Simulation summary

Calculations on a Zn atom (bonded to 4 O; 3.88 Å from the defect) at an O vacancy (charge 0; the missing O was bonded to 3 Ga; nearest metals Ga at 1.6 Å, Ga at 1.7 Å, Zn at 3.4 Å, Zn at 3.4 Å and Ga at 3.5 Å) in a-GaZnO (Ga:Zn = 2:1) with HSE06 on r²SCAN geometries (remark: such values missed their lab check; a learned potential made the glass; includes a lasting rearrangement of the glass) yield a nuclear quadrupole coupling constant C_Q of ⁶⁷Zn of 20.2 MHz. Calculations on an interstitial boron atom in disilicon dinitride oxide (space group Cmc2_1) (at the global minimum of its migration energy profile) with r2SCAN (remark: a rival form or path lies close; not checked against measurements) yield a ΔV_rel (q = +3, EF = EV) of -7.1 Å^3 and a V_rel (q = +3, EF = CBM) of 24.9 Å^3. With optB88-vdW//rev-vdW-DF2, we obtain for the reaction Al(CH3)2Cl* → Al(CH3)Cl* + CH3* on Al-terminated θ-CuAl2(001) precovered with 3.8 (Cp) per nm² (in-plane cell area 1.83 nm²) (remark: the same calculation in rev-vdW-DF2 missed its lab check on clean surfaces' barriers; the surface itself rearranges; an adsorbed state may be short-lived; the barrier may be far too high, as the path may not begin at the reactant's lowest pose; the layer rearranges into a higher form than its reference, and a lower one may exist; the search may have missed a lower arrangement of the layer) an activation energy (Ea) relative to the adsorbed reactant state of 1.59 eV. With r2SCAN, we obtain for layered hexagonal ZnO doped with 8.33 cat% Cd, held flat (epitaxial constraint: wurtzite-phase (0001), biaxial strain -3%, single quasirandom configuration, Zn44Cd4O48) (remark: not checked against measurements) a total energy difference with respect to the wurtzite-phase film of 353.0 meV per formula unit. With r²SCAN+rVV10, we obtain for a single Ni adatom on Cu(110) with both in-plane lattice constants reduced by 1.5% an energy change upon incorporation by exchange with a surface atom of -0.253 eV. Calculations on a C atom (in C4H10AlO; bonded to H, O and 2 C) of the adsorbed product of the step O-H* + AlMe2(OiPr) → O-AlMe(OiPr)* + CH4 on hydroxyl-covered β-Ga2O3(010) slab with 5.8 terminal and 5.8 bridging OH per nm² of surface (at a coverage of 0.73/nm²) with PBEsol ΔSCF on r²SCAN+rVV10 geometries (remark: not checked against measurements; the product may have lower forms) yield an EB(C 1s) − EB(C 1s of C bonded to H, O and 2 C in gaseous AlMe2(OiPr)) of -0.58 eV. Calculations on the gas-phase dissociative electron attachment e⁻ + Zr(SiH3)(NMe2)3 → Zr(NMe2)3⁻ + SiH3 with PBE0-D3(BJ)//ωB97X-D3(BJ) (remark: not checked against measurements) yield a thermodynamic threshold (T = 0 K) of 2.75 eV. With r2SCAN, we obtain for a PKA on the C sublattice of silicon carbide (space group P6_3mc) (4H phase, one MD run in a 192-atom cell at 0 K, primary knock-on atom at one of the nonequivalent lattice sites with 4 silicon neighbours, launched with 97.2 eV roughly 3° from [000-1] and 3° from head-on with a bonded atom, its line of flight missing the silicon atom 1.9 Å ahead by 0.1 Å) (remark: not checked against measurements; run without spin, though a magnetic state lies lower) a stored energy E_stored of the displacement damage after structural relaxation of 17.92 eV. Calculations on an excess Nb atom in non-crystalline NbN (largest interstitial voids as initial sites, relaxed, arithmetic mean over sites) with r2SCAN (remark: this method missed its lab check; a learned potential made the glass; an estimate, as the glass settled further at some sites; the glass settled further at some sites; other atoms move most in some hops; single hops understate the barrier to diffusion) yield a saddle-point solution energy of the lowest-barrier hop vs. bulk Nb of 1.96 eV. Calculations on Cd on C's site in C (space group Fd-3m) (charge 0, spin 1, about C3v symmetry, nucleus: Cd with 12 C at 1.89 to 2.57 Å, part of the defect, 1.92 Å from the atom with the most spin) with HSE06 (remark: the isotropic part lacks core polarization) yield a smallest-magnitude eigenvalue of the ¹¹¹Cd hyperfine tensor A of 302 MHz, a principal component of the ¹¹¹Cd A tensor intermediate in absolute value of 302 MHz and a largest-magnitude principal value of the ¹¹¹Cd hyperfine tensor of 551 MHz. With r²SCAN+rVV10, we obtain for a gain peak (mostly the bend of CH bonded to two C and Ru) in the infrared difference spectrum (after less before, reacting groups only, field normal to the surface, 20 cm-1 line width) of the step Ru(chd)(CO)3 → Ru(chd)(CO)2* + CO (chd = 1,3-cyclohexadiene) on hydroxylated alpha-Al2O3 (0001) carrying 15.3 × 10¹⁴ bridging OH/cm² (in-plane cell area of 1.4 nm²) (remark: such values missed their lab check in r2SCAN+rVV10; the product may have lower forms) an ω_harm of 1419 cm⁻¹. With TASK, we obtain for the H-decorated V_O near the interface between Al2O3 and GaN(0001) (1.1 Å deep in a-Al2O3 on N-face GaN (000-1), interface 2) (remark: one site in one model; one charge is only metastable; the passivant doesn't stay bonded at the defect; includes a wider rearrangement of the stack; its depth differs with its charge; the same calculation in HSE06 missed its lab check) a thermodynamic charge-state transition energy (+2/+1) from the valence band top of GaN of -0.26 eV and a thermodynamic charge-state transition energy (+1/0) from the valence band top of GaN of 3.23 eV. With HSE06 ΔSCF on r²SCAN geometries, we obtain for a complex of hafnium incorporated on the aluminum sublattice and an interstitial hydrogen atom in aluminum nitride (charge 0, atom: N with 3 Al at 1.86 to 1.92 Å and 1 Hf at 2.04 Å, 2.0 Å from the defect) (remark: such values missed their lab check) a N 1s core-level binding energy shift from the defect-free crystal of -0.19 eV. With PBEsol on HSE06 geometries, we obtain for Mg on Ga's site next to Mn on Ga's site in wurtzite GaN (space group P63mc) (charge 0, spin 3/2, about Cs symmetry, nucleus: Ga with 4 N at 1.90 to 2.01 Å, 3.23 Å from the atom with the most spin, mean of 2 alike) (remark: the isotropic part lacks core polarization) an isotropic hf interaction constant a of ⁶⁹Ga of 30.6 MHz and a dipolar hyperfine coupling T(⁶⁹Ga) (A∥ = A_iso + 2T) of 1.87 MHz. Calculations on a Zn atom (bonded to 5 O; to 4 O without the defect; 3.00 Å from the defect) at an O vacancy (charge +2; the missing O was bonded to 4 Zn; nearest metals Zn at 1.9 Å, Zn at 2.1 Å, Zn at 2.4 Å, Zn at 3.0 Å and Zn at 3.3 Å) in a-GaZnO (Ga:Zn = 1:2) with LAK on r²SCAN geometries (remark: such values missed their lab check; a learned potential made the glass) yield a nuclear quadrupole coupling constant C_Q of ⁶⁷Zn of -24.0 MHz. Calculations on a single Zr adatom at an A step (with a square microfacet) of Ru(0001) with transition-state theory on PBEsol (remark: the same calculation in r2SCAN+rVV10 missed its lab check on barriers) yield a single-path hop rate of a step-attached adatom along the step foot at 25 °C of 690 s⁻¹, a single-path hop rate of a step-attached adatom along the step foot at 100 °C of 59000 s⁻¹, a single-path hop rate of a step-attached adatom along the step foot at 250 °C of 9.4e+06 s⁻¹ and a single-path hop rate of a step-attached adatom along the step foot at 400 °C of 1.6e+08 s⁻¹. Calculations on the band of the Si-H stretch of SiH bonded to three Si (the lower in wavenumber of 2 such; one mode per cell) at the reacting site after the step Si-H* + Mo(NtBu)2(NMe2)2 → Si-Mo(NtBu)2(NMe2)* + HNMe2 on H-passivated Si(100)-2×1 surface made up of H–Si–Si–H dimers (in-plane cell area of 1.2 nm²) with PBEsol (remark: the product may have lower forms) yield an ω_harm of 2070 cm⁻¹. With RPBE//rev-vdW-DF2, we obtain for the decomposition of Si3H8* to SiH3SiH2* + SiH3* on amidinate-covered Ni/Si-terminated NiSi(111) at 1.3 iPr-amd/nm² (1.54 nm² cell, iPr-amd: N,N'-diisopropylacetamidinate) (remark: the layer rearranges into a higher form than its reference, and a lower one may exist; the clean surface's cell may differ in width) an ETS(covered) − ETS(clean), both relative to the gas phase of 1.02 eV. With ωB97M-V//ωB97X-D3(BJ), we obtain for the gas-phase dissociative ionization e⁻ + IrCp(vtms) → Ir(vtms)⁺ (rearranged) + Cp + 2 e⁻ (vtms: vinyltrimethylsilane) (remark: not checked against measurements) a thermodynamic threshold (T = 0 K) of 10.27 eV. Calculations on an O vacancy near the interface of SiO2 on the polar faces of 4H-SiC (3.1 Å into the amorphous SiO2 from interface 1, the Si face, (0001), of 4H-SiC against SiO2, total charge 0, reaction: Si-Si + HF → Si-F + H-Si) with HISS (remark: one path at one site in one model; not checked against measurements) yield a forward reaction barrier of 0.73 eV, an activation energy for the reverse reaction, Ea,r of 2.64 eV and a reaction energy of -1.91 eV. Calculations on the gas-phase dissociation NbCl5(PMe3)⁻ → NbCl5⁻ + PMe3 with ωB97M-V//ωB97X-D3(BJ) (remark: not checked against measurements; far from the other functionals) yield an energy change on dissociation at 0 K of 0.95 eV. Calculations on an O atom (bonded to 1 In, 1 Ga and 1 Zn; 2.78 Å from the defect) at an O vacancy (charge 0; the missing O was bonded to 2 Ga and 1 Zn; nearest metals Ga at 1.7 Å, Ga at 1.7 Å, Zn at 2.8 Å, Ga at 3.2 Å and Ga at 3.3 Å) in amorphous InGaZnO_x (In/Ga/Zn molar ratio 1/3/2) with HSE06 on r²SCAN geometries (remark: such values missed their lab check; a learned potential made the glass) yield a ¹⁷O quadrupolar coupling constant C_Q of 5.47 MHz. With r²SCAN+rVV10, we obtain for a surface P atom (bonded to 3 In, and to Si of the adsorbate; 0.4 Å below the adsorbate-free surface's top heavy atom) beside reacted SiH2I2 (split into H2ISi (on In and P) and I (on In)) on bare InP(110) (coverage 0.68 per nm²) (remark: other products may be lower) a minimum P–In bond length of 2.57 Å, a length of the longest phosphorus–indium bond of 2.66 Å and a P–Si(ads) bond length of 2.21 Å. With r²SCAN+rVV10, we obtain for a C atom (bonded to 3 H and C; one of 2 alike) of intact adsorbed Ru(EtCp)2 on uncovered (111) face of rhodium (at a coverage of 1.01/nm²) (remark: partly dissociated, with a bond stretched by over 18%) a height along the surface normal, measured from the adsorbate-free slab's topmost heavy atom of 3.7 Å.